We ran HSE06 on r²SCAN geometries on an O atom (bonded to 1 In, 1 Ga and 1 Zn at 1.84 to 2.08 Å) (the lower in coupling of 2 such) in amorphous InGaZnO4 of low density (5.24 g/cm³) (defect-free, quenched sample 5) (remark: such values missed their lab check; a learned potential made the glass; the sign means little, as η is near 1) and found that its ¹⁷O C_Q is -4.93 MHz.